amorphous In-Ga-Zn-O (In:Ga:Zn = 3:2:1), nearest metal to an H on metal at an O vacancy holding one H (charge -1; with two electrons trapped on metals) by LAK on r2SCAN geometries (remark: such values missed their lab check, which had only other elements; a learned potential made the glass; most sites may ionize in a larger cell; some sites include a lasting rearrangement of the glass; most sites are probably less stable than at charge +1) -> mean abs(C_Q) of ¹¹⁵In over 12 sites where the atom is In 265 MHz, magnitude of the ¹¹⁵In NQCC C_Q, lowest of 12 In-occupied sites 53 MHz, largest absolute ¹¹⁵In quadrupole coupling constant C_Q among 12 sites where the atom is In 519 MHz, standard deviation (1σ) of the magnitude of the ¹¹⁵In quadrupolar coupling constant C_Q over 12 In sites 152 MHz, average of abs(C_Q) for indium-115 over the 9 sites where it is bound to 4 O and 1 H 303 MHz, average of abs(C_Q) for indium-115 over the 3 sites where it is bound to 5 O and 1 H 151 MHz
layered hexagonal (held flat) AlN with Zn on 16.7% of the cation sites and Ti on 16.7% of the cation sites, clamped to the wurtzite phase's (0001) plane at +1% biaxial strain, one quasi-random Al32Zn8Ti8N48 cell by r2SCAN+rVV10 -> ECN(Al) 3.7, average bond distance of Al to its bonded neighbors 1.855 angstrom, ECN(Zn) 3.7, average bond distance of Zn to its bonded neighbors 1.956 angstrom, ECN(Ti) 4.0, average bond distance of Ti to its bonded neighbors 1.913 angstrom